Within GGA-PBEsol, delta-TiH2 in Fm-3m (remark: doubtful: the average over energy may be far from the value at the Fermi level itself, and can even change the other way) is found to have a density of electronic states g(E) within roughly 0.2 eV on either side of the Fermi level of 0.579 states/eV per atom.